We ran r²SCAN on a bismuth substitutional on zirconium (Bi_Zr) in Zr4Nb2C3N3 (C2/m, no. 12) (1 out of 12) and found that its DOS within ~0.4 eV of EF is 0.265 states/eV per atom.

We ran HSE on V4AlC2P (P-6m2, no. 187) and found that its calculated E_gap is 0.00 eV.

We ran MACE-MPA-0 (machine-learned potential) on a neutral gallium-site vacancy (V_Ga) (next to 1 In, 2 Se and 1 Te) in a sheet of In2GaTeSe2 (36-atom supercell, referenced to the pure elements) and found that its E_form is 1.67 eV.

We ran r²SCAN on a neutral gallium-on-arsenic antisite defect (Ga_As) in Ga3AlP2As2 (Cmm2, no. 35) (simulation box of 32 atoms) and found that its mean outward NN displacement Δr around the defect is 0.010 Å and its maximum change in position of a host atom is 0.128 Å.

When the (11-20) surface of tantalum cobalt nickel silicide (TaCo2NiSi5) (P3m1, no. 156) (t_film = 5.7 Å) is calculated with TASK, the calculated E_gap is 0.00 eV.

When the (101) surface of MgMo4Ir5 intermetallic (P4/mmm, no. 123) (t_film = 11.0 Å) is calculated with HISS, the E_vac − EF is 4.26 eV.

When Pd3Sn4 intermetallic (P-1, no. 2) is calculated with HSE, the DOS within ~0.4 eV of EF is 0.319 states/eV per atom.

We ran MACE-MPA-0 (machine-learned potential) on a neutral phosphorus-site vacancy (V_P) (site 3 of 7) in Ga4Al4NP7 (Cm, no. 8) (32-atom supercell, referenced to the pure elements) and found that its E_form is 2.87 eV.

We ran r²SCAN on Ca6GeO8 (Fm-3m, no. 225) and found that its cell length a is 9.399 Å.

When Hf2TiNi intermetallic (P4/mmm, no. 123) is calculated with PET-OMat-S (machine-learned potential), the formation energy is -0.21 eV atom⁻¹.

We ran BEEF-vdW on the (100) surface of PdAuAg (C2) (9.2 Å film) (remark: doubtful) and found that its DOS within ~0.2 eV of EF is 0.356 states/eV per atom.

We ran GGA-PBEsol on the (001) surface of scheelite-type potassium pertechnetate (t_film = 9.4 Å) and found that its electron affinity (EA) is 4.24 eV.